Calculated properties

Calculations on tetragonal Al2 S4 Sr1 (space group I422) with DFT-r2SCAN yield an E_form of -1.68 eV/atom.
Calculations on AsP (space group Cmc21) with DFT-r2SCAN yield an effective hole mass m_h* along the direction of largest mass of 1.30 m_0, an energy separation between the highest and second-highest valence bands at the VBM k-point of 1.81 eV, a closest approach in energy of the next band to the lowest conduction band in the vicinity of the CBM of 1.26 eV, a closest approach in energy of the top valence band to the next lower band around the VBM of 1.50 eV, a m_h* (lightest in-plane direction, r2SCAN) of 0.28 m_0 and a r²SCAN valence-band effective mass ratio in the layer plane (heaviest to lightest direction) of 4.7.
With r2SCAN+rVV10, averaged at 300 K, we obtain for orthorhombic I1 Se1 Y1 (space group Pmmn) an avg. m_h* of 0.90 m_0.
Calculations on cubic Bi1 La3 (space group Pm-3m) with DFT-r2SCAN yield an E_form of -0.61 eV/atom.
With r2SCAN+U+rVV10, we obtain for rhombohedral Cr1 Ga1 O3 (space group R3c) an electron density-of-states effective mass of 3.11 m_0, a closest approach in energy of the next band to the lowest conduction band in the vicinity of the CBM of 0.38 eV, an electron effective mass in the lightest direction of 1.85 m_0, a m*_e along the heaviest axis of 2.92 m_0, a vertical energy gap from the conduction band edge to the next band up of 0.58 eV and a hole density-of-states effective mass of 5.46 m_0.
Calculations on hexagonal O3 Sc1 Ti2 (space group P-62m) with r2SCAN+rVV10 yield a volume of 10.7 Å³ per atom.
With linear response in PBEsol, we obtain for cubic Pd1 Sn2 (space group Fm-3m) an electron-phonon coupling constant λ of 0.42.
With DFT-r2SCAN, we obtain for double perovskite Bi2FeCrO6 a volume of 12.2 Å³ per atom.
Calculations on rhombohedral Ba2 Cu1 I2 Sb1 (space group R3m) with r2SCAN+rVV10 yield a density ρ of 5.13 g/cc and a cohesive energy E_c of 3.76 eV/atom.
Calculations on orthorhombic Ba3 In2 N4 (space group Pnna) with a fit to the RPA's screening (on r2SCAN's bands) yield a range-separation parameter of 1.27 Å⁻¹.
With DFT-r2SCAN, we obtain for NaTaSi2O7·3H2O (space group P1) (no spin) a volume of 9.7 Å³ per atom.
With DFT-PBEsol, we obtain for ScMoC2 (space group P63/mmc) an ω_p,min over all directions of 2.94 eV, a max. eigenvalue of the ω_p tensor of 4.91 eV, a r.m.s. velocity on the Fermi surface of 3.31 10⁵ m/s, a resistivity × mean free path (ρλ) of 9.3 10⁻¹⁶ Ω m², a ρλ along the best axis of 7.2 10⁻¹⁶ Ω m² and a ρ × λ (worst-case axis) of 22.5 10⁻¹⁶ Ω m².
Calculations on SrAg4Sb2 (space group R-3m) (compare: mixture) with PBEsol against the same mixture yield a ΔE vs. competing-phase mixture (PBEsol) of 10 meV per atom.
With DFT-r2SCAN, we obtain for wurtzite BeO (space group P63mc) a total (electronic + ionic) dielectric constant of 6.9. Experimentally, it has a static permittivity of 6.7 (at 10 GHz).
With DFT-PBEsol, we obtain for trigonal Na5 Nb3 O12 Ti1 (space group P3) a volume of 12.1 Å³ per atom.
Calculations on tetragonal Al5 Ni1 Sc1 (space group P4/mmm) with DFT-PBEsol yield a resistivity ρ at 300 K of 9.4 μΩ·cm.
Calculations on orthorhombic Cl3 Cs4 Sb1 Zn1 (space group Pmn21) with DFT-HSE06 yield a magnetization M of 0.00 Bohr magnetons per atom.
Calculations on ThPa3Co4Sn4 (space group P-4m2) with DFT-r2SCAN yield a density ρ of 10.42 g/cc, a signed distance to the hull of all other phases (positive above) of 9 meV per atom, a cohesive energy E_c of 5.15 eV/atom and a Fermi-level density of states of 0.73 per eV per atom.
Calculations on monoclinic Cl1 O8 Pb2 Se2 V1 (space group P21) with G0W0 with spin-orbit coupling yield a theoretical band-gap energy of 3.27 eV. In the lab, Cl1 O8 Pb2 Se2 V1 (monoclinic) shows a band gap of 2.41 eV.
With r2SCAN+rVV10, we obtain for orthorhombic Cd1 Te2 Tl2 (space group Cmc21) a volume of 35.2 Å³ per atom.
Calculations on TaRuSb (space group F-43m) with r2SCAN, quasi-harmonic to first order yield a direction-averaged linear expansion coefficient α_L(300 K) computed with the r2SCAN functional of 5.7 ×10⁻⁶ K⁻¹, a r2SCAN average linear TEC in the range 300–1000 K of 6.0 ×10⁻⁶ K⁻¹ and a thermodynamic Gruneisen parameter γ_th at T = 300 K from the r2SCAN meta-GGA of 1.63.
With DFT-HSE06, we obtain for monoclinic K2 Nb1 O6 Ta1 (space group Pm) a theoretical E_g^dir of 3.58 eV and a theoretical energy gap including spin-orbit interaction of 3.50 eV. In the lab, KTa0.5Nb0.5O3 (alloy) shows a band gap of 3.6 eV.
Calculations on hexagonal Cs3 Hf1 I1 Te3 (space group P63) with derived from perturbation theory for the dielectric response (r2SCAN) yield a largest principal refractive index of 3.13 and a maximum principal value of the hafnium Born effective charge tensor of 5.65 e.
With DFT-r2SCAN, we obtain for tetragonal Al1 Ba1 Ga3 (space group I-4m2) a magnetization M of 0.00 Bohr magnetons per atom.